First-principles data

We ran r2SCAN+U on the (130) surface of CaTi2O4 in Cmcm (ending in CaO over 2 O) and found that its azimuthally averaged tensile surface stress is 2.1 N/m.

When the (010) facet of La2Mo2O7 in Pnnm (top layer O, then La, O and MoO) is calculated with DFT-r2SCAN, the azimuthally averaged tensile surface stress is 1.0 N/m.

We ran DFT-r2SCAN on the (010) facet of TiCuIn in Cmcm (top layer TiIn, then Cu) and found that its azimuthally averaged tensile surface stress is 2.6 N/m.

We ran DFT-r2SCAN on the (114) facet of La3Pd4Si4 in Immm (top layer Si, then Si and LaPd) and found that its azimuthally averaged tensile surface stress is 0.6 N/m.

When the (010) surface of K2PdAs2 in Cmcm (ending in K over 2 As) is calculated with r2SCAN+rVV10, the azimuthally averaged tensile surface stress is 0.3 N/m.

We ran DFT-r2SCAN on the (001) facet of YAgSb2 in P4/nmm (top layer half a plane of Sb, then Y) and found that its azimuthally averaged tensile surface stress is 0.3 N/m.

When the (010) facet of LaNi3In6 in Pmmn (top layer half a plane of In, then half a plane of In, Ni, LaNiIn2, Ni, 2 In, 2 In and Ni) is calculated with DFT-r2SCAN, the azimuthally averaged tensile surface stress is 1.0 N/m.

When the (100) facet of Tl2PdSe2 in Pbam (top layer Tl, then Se and Pd) is calculated with r2SCAN+rVV10, the azimuthally averaged tensile surface stress is 0.6 N/m.

When the (10-11) facet of Y2BiSb in R-3m (top layer half a plane of Bi, then Y) is calculated with r2SCAN+rVV10, the azimuthally averaged tensile surface stress is 0.1 N/m.

We ran DFT-r2SCAN on the (101) facet of Y2Sc4Ge3O2 in I4/mmm (top layer ScO, then Y) and found that its azimuthally averaged tensile surface stress is 1.7 N/m.

When the (101) surface of SrGa4 in I4/mmm (ending in half a plane of Sr over Ga) is calculated with DFT-r2SCAN, the azimuthally averaged tensile surface stress is 0.9 N/m.

We ran DFT-r2SCAN on the (103) facet of NdCo2B2 in I4/mmm (top layer Co, then NdB2) and found that its azimuthally averaged tensile surface stress is 1.1 N/m.

We ran DFT-r2SCAN on the (103) surface of CaIr2Ge2 in I4/mmm (ending in Ir over Ge) and found that its azimuthally averaged tensile surface stress is -0.3 N/m.

We ran r2SCAN+rVV10 on the (101) facet of Sc4AsTe4 in C2/m (top layer ScTe2 (out of Sc4AsTe4), then Sc3AsTe2 (out of Sc4AsTe4) and Sc4AsTe4) and found that its azimuthally averaged tensile surface stress is 0.0 N/m.

When the (100) facet of verbeekite (palladium diselenide) (top layer Se, then Pd) is calculated with DFT-r2SCAN, the azimuthally averaged tensile surface stress is 2.4 N/m.

We ran r2SCAN+rVV10 on the (100) facet of La4Bi3 in I-43d (top layer half a plane of Bi, then 2 La) and found that its azimuthally averaged tensile surface stress is 0.3 N/m.

We ran r2SCAN+rVV10 on the (021) facet of beta-tellurium dioxide (top layer O, then Te) and found that its azimuthally averaged tensile surface stress is 0.2 N/m.

When the (11-22) facet of La5Sn3C in P63/mcm (top layer Sn, then 2 La) is calculated with DFT-r2SCAN, the azimuthally averaged tensile surface stress is 0.7 N/m.

When the (100) surface of PdPtAgZn in P4mm (ending in half a plane of PdPt over AgZn) is calculated with DFT-r2SCAN, the azimuthally averaged tensile surface stress is 1.6 N/m.

When the (010) surface of Zr2Sb2S7 in Imm2 (ending in S over Sb and 2 S) is calculated with r2SCAN+rVV10, the azimuthally averaged tensile surface stress is 0.8 N/m.

We ran DFT-r2SCAN on the (01-12) facet of Chevrel-phase LaMo6Se8 (top layer half a plane of Se, then Mo) and found that its azimuthally averaged tensile surface stress is 0.9 N/m.

We ran DFT-r2SCAN on the (111) facet of Mn3GaN (manganese gallium nitride) in Pm-3m (top layer half a plane of N, then Mn3Ga) and found that its azimuthally averaged tensile surface stress is 1.3 N/m.

We ran DFT-r2SCAN on the (20-1) facet of Sc2FeSi2 in C2/m (top layer Sc, then ScSi) and found that its azimuthally averaged tensile surface stress is 0.5 N/m.

When the (100) facet of CaPt2Ge2 in P4/nmm (top layer CaPt2Ge2, then CaPt2Ge2) is calculated with DFT-r2SCAN, the azimuthally averaged tensile surface stress is 1.5 N/m.

We ran DFT-r2SCAN on the (11-20) facet of CdGaAsS in R3m (top layer CdGaAsS, then CdGaAsS) and found that its azimuthally averaged tensile surface stress is 0.4 N/m.

When the (100) facet of ZrRh in Pnma (top layer Rh, then Zr) is calculated with DFT-r2SCAN, the azimuthally averaged tensile surface stress is 2.0 N/m.

We ran DFT-r2SCAN on the (001) surface of α-LaS2 in P21/c (ending in LaS over S) and found that its azimuthally averaged tensile surface stress is -0.3 N/m.

When the (100) facet of La2TiVN5 in Cmc21 (top layer La2TiVN5, then La2TiVN5) is calculated with DFT-r2SCAN, the azimuthally averaged tensile surface stress is 0.9 N/m.

When the (001) facet of BiMoO4F in C2/m (top layer Bi, then O2F) is calculated with DFT-r2SCAN, the azimuthally averaged tensile surface stress is 0.2 N/m.

When the (110) facet of Pb3O4 (red lead) in Pbam (top layer O, then 2 Pb) is calculated with DFT-r2SCAN, the azimuthally averaged tensile surface stress is 0.3 N/m.

We ran DFT-r2SCAN on the (100) surface of MnP-type NiSi in Pnma (ending in Si over 2 Ni) and found that its azimuthally averaged tensile surface stress is 2.3 N/m.

When the (10-11) facet of CaMgPt2Si2 in P-3m1 (top layer half a plane of Mg, then Pt) is calculated with DFT-r2SCAN, the azimuthally averaged tensile surface stress is 0.9 N/m.